## Sr2RuSnO6 (P4/mcc)
GGA-PBE results
D(E) averaged from about 0.4 eV below to about 0.4 eV above EF: 0.322 states/eV per atom
degree of spin polarisation around EF: -57.55 %
maximum local spin moment: 1.412 μ_B